Simulation summary

hexagonal germanium oxide, yttrium–yttrium defect pair (Y_{Ge}–Y_{Ge}), charge -1, spin 1/2, about C1 symmetry, nucleus: Ge with 5 O at 1.78 to 1.93 Å, 1.81 Å from the atom with the most spin; r2SCAN on HSE06 geometries (remark: this charge is never the stable one; the isotropic part lacks core polarization); ⁷³Ge isotropic HF parameter a 22.7 MHz; anisotropic ⁷³Ge hyperfine coupling constant b (A∥ = a + 2b) 0.35 MHz
zinc-blende GeSi, platinum-on-silicon substitution, an ordered alloy, charge +1, spin 1/2, about C3v symmetry, nucleus: Ge with 3 Si at 2.39 to 2.42 Å and 1 Pt at 2.43 Å, 2.43 Å from the atom with the most spin, mean of 3 alike; DD-PBE0 on HSE06 geometries (remark: sensitive to the k-mesh; rough, as it's sensitive to the k-mesh; the isotropic part lacks core polarization); ⁷³Ge isotropic HF parameter a -2.41 MHz; anisotropic ⁷³Ge hyperfine coupling constant b (A∥ = a + 2b) -1.62 MHz
diamond-cubic germanium, vacancy–fluorine defect pair (V_{Ge}–F_{i}), at the measured lattice, charge 0, spin 1/2, about Cs symmetry, nucleus: Ge with 4 Ge at 2.45 Å, 6.15 Å from the atom with the most spin; HSE06 (remark: sensitive to the k-mesh; the isotropic part lacks core polarization); ⁷³Ge isotropic HF parameter a -9.68 MHz; anisotropic ⁷³Ge hyperfine coupling constant b (A∥ = a + 2b) -1.28 MHz